Formula & Space group & System & Method & Remark & Result \\
\hline
the reaction SiClF3* → SiClF2* + F* on IrSi(011) & - & - & non-spin-polarized r2SCAN+rVV10//rev-vdW-DF2 & the same calculation in rev-vdW-DF2 missed its lab check; these minima needn't be the lowest & forward barrier from the local minimum just before the transition state 0.569 eV; reverse barrier from the local minimum just after the transition state 2.126 eV \\
ion-pair production in the gas phase (e + NbOBr → NbO⁺ + Br⁻ + e) & - & - & PBE0-D3(BJ)//ωB97X-D3(BJ) & not checked against measurements & thermochemical threshold energy at 0 K 7.81 eV \\
the gas-phase silylation WOF4 + SiH4 → WO(SiH3)F3 + HF & - & - & transition-state theory with Eckart tunneling on PBE0-D3(BJ)//ωB97X-D3(BJ) (ωB97X-V for some structures) & not checked against measurements & log10 of the rate constant in cm³ molecule⁻¹ s⁻¹ (100 °C, high-pressure limit) -37.1; log10 of the rate constant in cm³ molecule⁻¹ s⁻¹ (200 °C, high-pressure limit) -31.9; log10 of the rate constant in cm³ molecule⁻¹ s⁻¹ (300 °C, high-pressure limit) -28.5; log10 of the rate constant in cm³ molecule⁻¹ s⁻¹ (400 °C, high-pressure limit) -26.0 \\
the gas-phase dissociation SiH3(NHtBu)⁺ → SiH2(NHtBu)⁺ + H & - & - & ωB97M-V//ωB97X-D3(BJ) & not checked against measurements & dissociation energy at 0 K 1.62 eV \\
reaction NiCp2(g) + Si2H6(g) → NiSi2(s) + 2 CpH(g) + 2 H2(g) & - & - & optB88-vdW//rev-vdW-DF2 & this method missed its lab check, putting depositions too far uphill & electronic reaction energy -2.17 eV; reaction free energy with each gas at 1 bar (200 °C) -3.14 eV; reaction free energy with each gas at 1 bar (300 °C) -3.35 eV; reaction free energy with each gas at 1 bar (400 °C) -3.56 eV \\
adsorbed Ru monomer on compressively strained Ta(110) (3%, biaxial) & - & - & PBEsol & the same calculation in r2SCAN+rVV10 missed its lab check on metal adatoms & adsorption energy from the free atom (negative if bound) -7.650 eV \\
reaction Ru(C6H6)* + O* → Ru* + cyclo[CH(O)CHCHCHCHCH]* on Ru(10-15) & - & - & rev-vdW-DF2 & this method missed its lab check; the saddle is only one stage's, and another may be higher; DFT didn't follow the whole path & activation barrier from the separately adsorbed reactants 2.28 eV \\
gas-phase reaction CH3CH2I → C2H4 + HI & - & - & ωB97M-V//PBE0-D3(BJ) & not checked against measurements & reaction enthalpy at 298 K 89.2 kJ/mol \\
ZrO$_{2}$ in the tetragonal P42/nmc structure with Gd replacing 12.5% of the cations, charge-balanced by vacancies on 3.12% of the O sites & - & polar-phase (001) in-plane lattice, ε$_{∥}$ = -2%, this phase in its lowest-energy epitaxial orientation, single quasirandom Zr$_{28}$Gd$_{4}$O$_{62}$ supercell & PBEsol & not checked against measurements & mean optical permittivity 5.43 \\
amorphous In-Zn oxide (In:Zn = 2:1) & - & O atom (bonded to 3 In; 2.58 Å from the defect) at an O vacancy holding one H (charge -1; as H on metal; the missing O was bonded to 3 In; nearest metals In at 1.5 Å, In at 2.1 Å, In at 2.4 Å, Zn at 2.4 Å and In at 3.6 Å) & HSE06 on r2SCAN geometries & such values missed their lab check; a learned potential made the glass; it may ionize in a larger cell; metals trap two of the electrons, and in HSE06 such forms are almost never as stable as charge +1; includes a lasting rearrangement of the glass & quadrupole coupling C_Q of ¹⁷O 4.90 MHz \\
gas-phase dissociative electron attachment e⁻ + AlCpH2 → AlH2⁻ + Cp & - & - & CCSD(T)//ωB97X-D3(BJ) & not checked against measurements & thermochemical threshold energy at 0 K 2.30 eV \\
amorphous InGaZnO$_{4}$ generated with a cooling rate of 3 K/ps & - & In atom (bonded to 6 O at 2.15 to 2.31 Å), sample 1, generated by quenching, no defect introduced & r2SCAN with semicore states & such values missed their lab check, which had only other elements; a learned potential made the glass; the sign means little, as η is near 1 & quadrupole coupling C_Q of ¹¹⁵In -201 MHz \\
gas-phase electron-impact dissociative ionization e + SiFBr$_{2}$I → SiBr$_{2}$I⁺ + F + 2e & - & - & CCSD(T)//ωB97X-D3(BJ) & not checked against measurements & thermochemical threshold energy at 0 K 13.79 eV \\
[Cu(N$_{2}$H$_{4}$)(H$_{2}$O)$_{3}$]+ in aqueous media & - & tetrahedral, singlet, ligand bound by 1 amine N; ligand, in any protonation state: hydrazine & B3LYP-D4/C-PCM with 12 explicit outer waters & - & mean bond length from Cu to the ligand's amine N 1.994 Å; mean bond length from Cu to water 2.251 Å; number of hydrogen bonds donated to the outer waters 8; number of hydrogen bonds accepted from the outer waters 4 \\
isolated neutral V–Cu diatomic system & - & lowest-lying state found, unrestricted orbitals & scalar-relativistic r2SCAN & - & expectation value of S² (1.8 Å apart) 6.03; expectation value of S² (2 Å apart) 6.04 \\
CO$_{2}$ adsorbed on silicon (100)-(2×1) terminated with one H per dimer atom & - & molecular adsorption, coverage 0.85 nm⁻² & r2SCAN+rVV10 & at best metastable, as a reacted form is lower in r2SCAN+rVV10 & deformation energy of the surface 0.00 eV; deformation energy of the adsorbate 0.00 eV; interaction energy of the deformed adsorbate and surface -0.18 eV; nonlocal dispersion term of the adsorption energy -0.12 eV; zero-point energy change on adsorption 0.01 eV; highest harmonic wavenumber of the adsorbate 2407 cm-1 \\
hfac adsorbed on Cu(111) & - & hfac: hexafluoroacetylacetonate & r2SCAN+rVV10//rev-vdW-DF2 & the same calculation in rev-vdW-DF2 missed its lab check & formation energy (against H2O(g), CH4(g), HF(g) and H2(g)) 9.71 eV \\
h-BN & P6$_{3}$/mmc, #194 & C$_{\mathrm{N}}$, optimal growth conditions for doping, C at 0 eV and N at -2.64 eV on a chemical-potential scale where the pure elements are 0 & r2SCAN+rVV10 with HSE06 band edges & not checked against measurements & formation energy with Fermi level at valence band top (charge 0) 1.77 eV; formation energy with Fermi level at valence band top (charge -1) 4.33 eV; formation energy with Fermi level in mid gap 1.57 eV \\
the reaction Al(CH3)2Cl2* + NiCl* → Al(CH3)Cl2* + Ni(CH3)Cl* on Al/Ni-terminated NiAl(110) & - & - & harmonic transition-state theory on r2SCAN+rVV10//rev-vdW-DF2 & the same calculation in rev-vdW-DF2 missed its lab check on barriers; only an estimate, as no saddle converged & log10 of the forward rate constant in s⁻¹ (200 °C, per site at unit coverages) 5.3; log10 of the forward rate constant in s⁻¹ (300 °C, per site at unit coverages) 6.4; log10 of the forward rate constant in s⁻¹ (400 °C, per site at unit coverages) 7.2; log10 of the backward rate constant in s⁻¹ (300 °C, per site at unit coverages) -0.8 \\
NH$_{2}$/NH-bearing a-Si$_{3}$N$_{4}$ + 0.9 HF(ads)/nm² in a rearranged geometry & - & A = 1.16 nm² per surface cell & r2SCAN+rVV10 & a rebuilt layer, which a real surface needn't reach; from a provisional projection; one patch of a glass that a learned potential made & mean ICOHP of the intact back bonds to N before the modification (surface Si bonded to 1 F of the added atoms) -8.05 eV; mean ICOHP of the intact back bonds to N after the modification (surface Si bonded to 1 F of the added atoms) -8.06 eV \\
anatase polymorph of TiO$_{2}$ with 1 O-site vacancy and substitution of 1 Ti by Be per 12 formula units & - & most stable configuration found, cell and ions fully relaxed, Cm symmetry & PBEsol & not checked against measurements & lowest zone-center optical phonon (35-atom cell, no LO-TO splitting) 79 cm-1; highest zone-center optical phonon (35-atom cell, no LO-TO splitting) 892 cm-1 \\
layered hexagonal (held flat) AlN with Gd on 33.3% of the cation sites & - & clamped to the wurtzite phase's (0001) plane at -1% biaxial strain, one quasi-random Al32Gd16N48 cell & PBEsol & not checked against measurements & energy relative to the wurtzite film 394.8 meV per formula unit \\
amorphous oxide of Ga and Zn in the atomic ratio 1:1 & - & O atom (bonded to 1 Ga and 3 Zn at 1.81 to 2.08 Å), sample 2, generated by quenching, no defect introduced & LAK on r2SCAN geometries & such values missed their lab check; a learned potential made the glass & quadrupole coupling C_Q of ¹⁷O 2.90 MHz \\
α-cristobalite SiO$_{2}$(101) surface with 4.9 single silanol groups per nm² & - & C atom (in C2H7OSi; bonded to 3 H and Si; one of 2 alike) of the adsorbed product of the step O-SiMe2(NMe2)* + H2O → O-SiMe2(OH)* + HNMe2 (earlier: SiMe2(NMe2)2 binds at O-H and loses NMe2 as HNMe2), θ = 0.61 nm⁻² & PBEsol ΔSCF on r2SCAN+rVV10 geometries & its lab check passed, but had no case like this; the product may have lower forms & core-level C 1s binding energy (from the vacuum level of the adsorbate-free surface, calibrated to one measured line) 289.96 eV \\
Al & Fm$\bar{3}$m, #225 & substrate-free layer, 0.46 nm thick, parallel to the (111) plane, 2 ML thick & RPBE on rescaled r2SCAN geometries & - & density of states at the Fermi level 0.542 states/(eV atom) \\
isolated neutral Ge–Xe diatomic system & - & head-on approach along the lowest potential curve found, at the stated c.m. energy & scalar-relativistic PBE0 & not checked against measurements & distance of closest approach (at 1 eV) 2.351 Å; distance of closest approach (at 3 eV) 2.109 Å; distance of closest approach (at 10 eV) 1.802 Å; distance of closest approach (at 30 eV) 1.503 Å; distance of closest approach (at 100 eV) 1.174 Å; distance of closest approach (at 300 eV) 0.911 Å \\
H$_{3}$PO$_{4}$-promoted Si–N hydrolysis of the silicon nitride model cluster Si(NH$_{2}$)(OH)$_{2}$-N(SiH$_{3}$)$_{2}$ in water & - & 3 added explicit waters, c(etchant) = 1 mol/L, along the associative path & ωB97M-V/C-PCM//B3LYP-D4 & this method missed its lab check & Gibbs energy of the fourth transition state relative to the separated reactants (Si-N breaks, 25 °C) 0.0 kJ/mol; Gibbs energy of the product complex relative to the separated reactants (25 °C) -26.3 kJ/mol \\
Ga$_{2}$O$_{3}$ with an amorphous structure & - & O atom (neighbours Ga at 1.86 Å (which has 4 O), Ga at 1.87 Å (5 O), Ga at 1.93 Å (5 O)), sample 4, generated by quenching, no defect introduced, smeared by 1 eV, energy axis anchored to the peak position measured for ZnO & LAK with a full core hole on r2SCAN geometries & such values missed their lab check; a learned potential made the glass & onset of the O K-edge absorption (where the cross-section reaches 0.25 Mb) 532.75 eV; centroid of the O K-edge absorption (over 528 to 548 eV) 538.85 eV; peak energy of the O K-edge absorption (1st of 3 peaks) 534.3 eV; peak energy of the O K-edge absorption (2nd of 3 peaks) 537.1 eV; peak energy of the O K-edge absorption (3rd of 3 peaks) 541.1 eV \\
amorphous oxide of In and Ga in the atomic ratio 2:1 & - & O atom (bonded to 3 In and 1 Ga; 2.55 Å from the defect) at interstitial H (charge -1; as H on metal; nearest metals In at 1.8 Å, In at 2.2 Å, In at 2.5 Å, In at 3.0 Å and In at 3.2 Å) & LAK on r2SCAN geometries & such values missed their lab check; a learned potential made the glass; usually not the lowest form at this charge; includes a lasting rearrangement of the glass & quadrupole coupling C_Q of ¹⁷O -3.15 MHz \\
an isolated pair of neutral N atoms & - & lowest electronic state found, head-on collision, by centre-of-mass energy & scalar-relativistic Hartree-Fock & not checked against measurements & distance of closest approach (at 1000 eV) 0.219 Å; distance of closest approach (at 3000 eV) 0.1191 Å \\
Mn-doped polar orthorhombic HfO$_{2}$ (Pca2₁) with Mn on 9.38% of cation sites and charge-compensating vacancies on 4.69% of O sites & - & 0 GPa, Hf$_{29}$Mn$_{3}$O$_{61}$ quasirandom supercell, single configuration & PBEsol & not checked against measurements; the polar phase is strongly distorted & mean optical permittivity 5.14 \\
self-trapped holes (a peroxide at charge +2) in amorphous In-Zn oxide (In:Zn = 5:1) & - & on atoms within a few Å of an O site at the top of the valence band, originally bonded to Zn at 1.97 Å, Zn at 1.99 Å, In at 2.11 Å, In at 2.28 Å, Fermi level at the conduction band minimum, against the perfect film & HSE06 & a learned potential made the glass; not checked against measurements, and a related check on crystals missed; one site in one model & formation energy (charge +2) 1.88 eV \\